Calculated properties

Crystal, Space group, System, Theory, Remark, Result
triclinic Ta48Ge15Sb, P1, -, GGA-PBEsol, -, volume 17.1 Å³/atom
triclinic Hg30Be8SnTcSe40, P1, -, r2SCAN+rVV10, -, energy of formation -0.33 eV/atom
monoclinic Tl2HgCdInTa3O14, C2/c, -, r2SCAN+rVV10, -, bulk modulus 162 GPa
Na3Ga(HPO4)(PO4)(OH), C2/m, -, HSE, -, calculated band gap 6.09 eV
TaMoS4, Pbcm, -, r²SCAN, -, net moment 0.00 μB/atom
orthorhombic MgB4, Pnma, -, HSE, -, calculated least direct gap 1.08 eV
orthorhombic TaIr2, Pnma, NSP calculation, r²SCAN, -, volume 15.3 Å³/atom
triclinic CuGe12Si16P3, P1, -, "the study of doping limits (r2SCAN, against HSE06's band edges)", -, n-type doping limit below the conduction-band bottom 1.09 eV; p-type doping limit above the valence-band top 0.38 eV; lower doping limit 0.38 eV
Ca2RuO4, P21/c, -, r²SCAN, -, elongation of the equilibrium shape 1.04; flatness of the equilibrium shape 1.16; share of the equilibrium shape on its main form of face 30 %; mean surface energy of the equilibrium shape 1.14 J/m²; formation energy of a 5 nm particle -2.260 eV per atom; sphericity of the equilibrium shape 0.91
trigonal Zr2TlO, P-3m1, -, r²SCAN, -, energy of formation -1.31 eV/atom
tetragonal Li2MgHfO4, I-4m2, -, r²SCAN, -, volume 9.8 Å³/atom
hexagonal Cd(OH)F(10-10) slab, P6_3mc, atoms: as cut, r2SCAN+rVV10, -, semilocal ionisation energy 7.98 eV; semilocal electron affinity 5.39 eV
Cr3Ru2Ge2, P4/mmm, -, r²SCAN, the magnetic order is undecided, net moment 0.33 μB/atom
rhombohedral V4Pd2C3, R-3m, -, r²SCAN, -, energy of formation -0.50 eV/atom
monoclinic W5RuOsIr5, P2/m, -, r²SCAN, -, shear modulus 203 GPa; Young's modulus 513 GPa
monoclinic La2TiRuO6, P2_1/c, -, r²SCAN, -, shear modulus 63.4 GPa; Young's modulus 171 GPa
triclinic Mg5W2N7, P-1, -, r²SCAN, -, volume 10.0 Å³/atom
Mg3Te2Se, Cmc21, (100) surface, r2SCAN+rVV10, -, surface energy 0.46 J/m2
orthorhombic Mo2P(011) slab, Pnma, -, RPBE, -, adsorption energy of N by RPBE -0.82 eV
orthorhombic Y2Al25N27, F222, "temperature: 1000, phases: crystal", r²SCAN, -, "volume of the crystal at 1000 K, by ab initio dynamics 11.11 Å³ per atom"
trigonal OsIr, P-3m1, -, r²SCAN, -, energy of formation -0.01 eV/atom
hexagonal HfTiPd6, P6_3/mmc, -, r²SCAN, -, energy of formation -0.76 eV/atom
trigonal K2Cu3Si4O8Te2, P-3m1, -, r²SCAN, -, volume 19.6 Å³/atom
orthorhombic WSbAsSe2, Pca2_1, -, HSE06+D3, -, calculated band gap 0.97 eV